DFT results

With r²SCAN+rVV10, we obtain for the ligand transfer O* + SO2Cl2 → O-SO2Cl* + Cl*, which hands Cl to a top Ti atom (originally bonded to 5 O) on bare rutile TiO2(110) (1.15 nm² cell) (remark: sensitive to the slab's thickness) a Bader charge of the reacting Ti atom at the transition state of 2.34 e, a Bader charge of the reacting O atom at the transition state of -1.07 e, a Bader charge of the reacting S atom at the transition state of 2.92 e and a Bader charge of the reacting Cl atom at the transition state of -0.44 e.
Calculations on gaseous NbCl5(CO) (name: carbonylpentachloroniobium) with ωB97M-V//ωB97X-D3(BJ) yield a Cl 3p character of the orbital vacated on vertical ionization of 100 % and a root-mean-square radius of the orbital emptied on vertical ionisation of 2.4 Å.
Calculations on the gas-phase ion-pair formation e⁻ + MoO2H → Mo(O)H⁺ + O⁻ + e⁻ with B2GP-PLYP-D3(BJ)//ωB97X-D3(BJ) (remark: not checked against measurements) yield an Eth (thermochemical, 0 K) of 13.13 eV.
With transition-state theory with Eckart tunneling on PBE0-D3(BJ)//ωB97X-D3(BJ), we obtain for the formation of VH(BH₂O)Cl₃ from VOCl₃ and BH₃ via gas-phase addition (remark: not checked against measurements; one step's saddle wasn't found in DFT; overstated, as the saddle lies below the reactants; may be far slower at low pressure) a log10 rate constant (cm3 molecule-1 s-1, 100 °C, high-P limit) of -12.1, a log10 rate constant (cm3 molecule-1 s-1, 200 °C, high-P limit) of -12.3, a log10 rate constant (cm3 molecule-1 s-1, 300 °C, high-P limit) of -12.5 and a log10 rate constant (cm3 molecule-1 s-1, 400 °C, high-P limit) of -12.5.
With DFT (LDA), we obtain for rutile-type TiO₂ ((111) film clamped to the lattice of IrO2, space group Cm, the ideal rutile cell's axes a ≤ b) (remark: not checked against measurements; functionals disagree on whether it's polar; its symmetry isn't settled; undoped rutile TiO2 comes out much too soft) a mean polar displacement Δ_Ti along a of 0.001 Å, an average b-axis polar displacement of titanium atoms of 0.001 Å, a mean Ti polar displacement ⟨uc⟩ of 0.002 Å and a point-charge polarization with formal ionic charges of 0.6 μC cm⁻².
Calculations on the reaction W(C₆H₆)(CO)₃(g) → W(C₆H₆)(CO)₂(g) + CO(g) with ωB97M-V//ωB97X-D3(BJ) (remark: not checked against measurements) yield a bond dissociation energy (BDE) at 0 K of 2.47 eV.
Calculations on Cl transfer from adsorbed Al(CH₃CH(CH₂)CH₃)2Cl to the Al-terminated Al₃Ta(110) surface to leave adsorbed Al(CH₃CH(CH₂)CH₃)2 with rev-vdW-DF2 (remark: this method missed its lab check; a pose with a barely broken bond is lower) yield an ETS − EIS, with the adsorbed reactant as initial state of 0.39 eV.
Calculations on the reaction Rh(acac)3* → Rh(acac)2* + acac* on Rh(111) precovered with 3.8 NH per nm² (1.57 nm² cell, acac: acetylacetonate) with r²SCAN+rVV10//rev-vdW-DF2 (remark: the same calculation in rev-vdW-DF2 missed its lab check on clean surfaces' barriers; the energy of spin polarization is rev-vdW-DF2's; any barrier to entering the layer is left out; only an estimate, as no saddle converged; the slab's lower magnetic state isn't used) yield a transition-state energy relative to the gas-phase reactant of -0.77 eV.
With ωB97M-V//r²SCAN+rVV10, we obtain for a full inhibitor layer of 1,2,4-triazole (bound by triazole + OH* → C2H2N3* + H2O) on amorphous HfO2 with 6.7 OH per nm² (1.19 nm² cell, 4.2 molecules per nm²) (remark: r2SCAN+rVV10 missed its lab check on layers' densities and losses; one patch of a glass that a learned potential made) an average energy change of the reaction per molecule of -0.43 eV and an energy change on re-adsorption of the most loosely bound inhibitor molecule of -0.23 eV.
With ωB97M-V//ωB97X-D3(BJ), we obtain for the gas-phase dissociative electron attachment e⁻ + Ru(OH)3 → Ru(OH)2 + OH⁻ (remark: not checked against measurements) an Eth (thermochemical, 0 K) of 1.34 eV.
Calculations on an O atom (of a hydroxyl; neighbours Zn at 2.00 Å (which has 4 O), In at 2.28 Å (5 O), In at 2.42 Å (3 O); H at 0.979 Å; 0.98 Å from the defect) at interstitial H (charge -1; as a hydroxyl; nearest metals Zn at 2.5 Å, Zn at 2.6 Å, In at 2.7 Å, In at 2.8 Å and Zn at 2.9 Å) in a-In–Ga–Zn–O with cation ratio In:Ga:Zn = 1:1:4 with LAK on r²SCAN geometries (remark: such values missed their lab check; a learned potential made the glass; it may ionize in a larger cell; metals trap two of the electrons, and in HSE06 such forms are almost never as stable as charge +1) yield a ¹⁷O C_Q of -5.87 MHz and an EFG tensor asymmetry of 0.21.
With PW6B95-D3(BJ)//ωB97X-D3(BJ), we obtain for the gas-phase reaction C6H5NH2 + SiCl(OSiH3)3 → HCl + Si(OSiH3)3(NHC6H5) (second reactant: a molecular model of a chloride; surface modeled: silica) (remark: not checked against measurements) a H(TS) − ΣH(isolated starting reactants) at 298 K for step 2 of 2 on the singlet path of 2.9 kJ/mol.
Calculations on a 180°-twisted PtS₂ bilayer with AbC AcB stacking (sites lettered from the bottom, anions in capitals, doped by two symmetric gates, carriers at 300 K, atoms held fixed) with rev-vdW-DF2 with spin-orbit coupling (remark: not checked against measurements) yield a p_1/p_tot (layers numbered from the bottom) at hole doping p_tot = 3×10¹³ cm⁻² of 0.55, a p_2/p_tot (layers numbered from the bottom) at hole doping p_tot = 3×10¹³ cm⁻² of 0.45, a p_1/p_tot (layers numbered from the bottom) at hole doping p_tot = 1×10¹³ cm⁻² of 0.55, a p_2/p_tot (layers numbered from the bottom) at hole doping p_tot = 1×10¹³ cm⁻² of 0.45, a p_1/p_tot (layers numbered from the bottom) at hole doping p_tot = 0.3×10¹³ cm⁻² of 0.56 and a p_2/p_tot (layers numbered from the bottom) at hole doping p_tot = 0.3×10¹³ cm⁻² of 0.44.
Calculations on Ta in place of one Ru atom 2.2 Å below the Ru/Si-terminated CsCl-type RuSi(110) surface with rev-vdW-DF2 (remark: this method missed its lab check on pure metals) yield a formation energy of substitutional Ta on the Ru site (referenced to the elemental solids) of 1.42 eV and an energy change on moving the impurity to this site from an equivalent site 4.2 Å below the surface of -0.49 eV.
With RPBE, we obtain for Re substituting for Mo at the Σ5 (310)[001] symmetric tilt grain boundary in bcc Mo (one Re atom per 0.31 nm² of boundary, pulled along its normal at 0 K with the lateral lattice held, 52-site bicrystal 5.2 Å across at its narrowest with boundaries 13 Å apart, strain counted from the clean bicrystal's length, tension positive) (remark: not fully relaxed) a normal stress σn (ε = 13.5%) of 17.0 GPa and a normal stress σn (ε = 15%) of 16.0 GPa.
Calculations on a Ga atom (neighbours O at 1.84, 1.85, 1.88 and 1.89 Å; nearest metal Ga at 3.06 Å; 2.32 Å from the defect) at interstitial H (charge 0; as H on metal; nearest metals Zn at 2.0 Å, Ga at 2.3 Å, Ga at 2.5 Å, Zn at 2.6 Å and Zn at 2.7 Å) in amorphous InGaZnO4 with LAK on r²SCAN geometries (remark: a learned potential made the glass; the structure isn't a minimum in HSE06; the isotropic part lacks core polarization; this form is never the stable one in HSE06) yield an isotropic hyperfine parameter for ⁶⁹Ga of -64.3 MHz, a ⁶⁹Ga hyperfine tensor principal component with the smallest absolute value of -62.5 MHz, a principal ⁶⁹Ga hyperfine coupling constant of intermediate magnitude of -64.5 MHz and a principal value of A(⁶⁹Ga) with the largest magnitude of -65.8 MHz.
Calculations on a C dopant on an O site in wurtzite zinc oxide [P6₃mc] (charge +1, spin 3/2, about C3v symmetry, nucleus: O with 4 Zn at 1.94 to 1.99 Å, 3.22 Å from the atom with the most spin, mean of 3 alike) with DD-PBE0 on HSE06 geometries (remark: this charge is never the stable one) yield a Fermi contact hyperfine coupling a_iso of ¹⁷O of -4.07 MHz, an anisotropic part b of the ¹⁷O hyperfine interaction (A∥ = a_iso + 2b) of -2.78 MHz, a ¹⁷O quadrupolar coupling constant CQ of -0.54 MHz and a N↑ − N↓ in the atom's Voronoi cell of 0.044 electrons.
With DFT (r2SCAN), we obtain for InAs (F-43m) with Mg on 3.7% of the In sites (6.6×10²⁰ cm⁻³) (periodic array of neutral dopants, at the undoped r2SCAN+rVV10 lattice, no spin-orbit coupling) (remark: not checked against measurements) a hole Fermi energy (Ev − EF) with the acceptors replaced by host atoms and their holes compensated by jellium of 0.203 eV.
With a collision-limit estimate on PBE0-D3(BJ), we obtain for the gas-phase reaction Ta(NtBu)(OtBu)3 → Ta(NtBu)(OtBu)2 + OtBu (remark: not checked against measurements) a log10(k∞,max/s⁻¹) at 200 °C of -30.4, a log10(k∞,max/s⁻¹) at 300 °C of -21.2 and a log10(k∞,max/s⁻¹) at 400 °C of -14.8.
With r²SCAN + Kubo-Greenwood on PBEsol geometries, we obtain for randomly placed P atoms on Si sites in MoSi2 [I4/mmm] (12.2 per 100 lattice sites, or 18% of the Si sites, atoms at rest, averaged over directions) (remark: not checked against measurements; over 15% unsure, as the sampled cells differ; the extrapolation to zero broadening is over 20% unsure; the host has few or slow carriers, so it may be off severalfold) a residual resistivity ρ0 of 29.6 uOhm cm and a ρ_res/c (c = defect concentration) of 2.4 μΩ cm per % of sites.
Calculations on Ni in place of one Cu atom 4.1 Å below the Cu(111) surface with r²SCAN+rVV10 on rescaled rev-vdW-DF2 geometries (remark: the same calculation in rev-vdW-DF2 missed its lab check on pure metals) yield a substitutional defect formation energy E_f (μ_Ni from ferromagnetic bulk Ni, μ_Cu from bulk Cu) of -0.01 eV.
Calculations on the gas-phase dissociative electron attachment e⁻ + ReCl3 → ReCl2 + Cl⁻ with B2GP-PLYP-D3(BJ)//ωB97X-D3(BJ) (remark: not checked against measurements) yield an Eth (thermochemical, 0 K) of -0.17 eV.
Calculations on F at the coincidence interface of Ir(111) with Si-terminated 3C-SiC(111) (one solute atom per 0.77 nm², matched at 4:3 surface cells, rotated by 30°, SiC strained by 1.9% and 1.9%) with DFT-PBEsol (remark: not checked against measurements; an idealized interface, with no sites tried inside the SiC) yield a solute segregation energy to the lowest-energy site from a substitutional site in bulk Ir (negative if bound) of -2.39 eV.
With transition-state theory on r²SCAN+rVV10, we obtain for the reaction [CH3O3S]* + Ru(tmm)(CO)3 → [CH3O3S]Ru(tmm)(CO)2* + CO (Ru(tmm)(CO)3 = tricarbonyl(trimethylenemethane)ruthenium) at a full inhibitor layer of methanesulfonic acid (bound by MeSO3H → CH3SO3* + ½ H2; 5.7 per nm²), less one molecule per cell, on clean Ru(0001) (1.57 nm² cell, gas at 10 Pa) (remark: not checked against measurements; with estimated vibrations) a log10 of the first-order rate constant for desorption of the gaseous product in s⁻¹ at 250 °C of 10.4 and a log10 of the reaction probability per surface collision at 250 °C of -14.0.